DFT results

BaSr$_{2}$Ti$_{2}$GeO$_{9}$ (P4/mmm) | HSE06 hybrid DFT | calculated smallest direct gap 3.62 eV | calculated electronic band gap E$_{g}$ with SOC included 3.25 eV
Ti$_{6}$NbN$_{7}$ (R$\bar{3}$), nonmagnetic calculation | r2SCAN meta-GGA | E$_{f}$ -1.8 eV/atom